DFT results

Within ωB97X-D3(BJ), an intermediate in the mechanism of Rh(SiCl3)(CO)2 + SiCl4 formation from RhCl(CO)2 + Si2Cl6 by vapor-phase silylation (singlet state, reacting bonds present: old Rh–Cl and new Rh–Si only) is found to have a r_Si–Cl (bond formed during the reaction) of 3.15 Å and a bond order (Mayer) of the Si–Cl bond formed on going from reactants to products of 0.00.

the initial complex formed between SiH2Cl2 and SiH2 in the gas phase en route to the insertion product SiH2ClSiH2Cl (singlet state) was studied in ωB97X-D3(BJ), where its Si–Cl distance (bond broken in the reaction) equals 2.06 Å, its Mayer bond order (MBO) of the Si–Cl bond cleaved during the reaction equals 1.16, its interatomic distance for the Si-Si bond made in the reaction equals 2.39 Å, its MBO(Si–Si) for the bond made in the reaction equals 0.68, its r_Si–Cl (bond formed during the reaction) equals 3.71 Å and its bond order (Mayer) of the Si–Cl bond formed on going from reactants to products equals 0.03.